- Ni3Ag2Cu2 (I4mm): EAM (force field) bulk modulus 112 GPa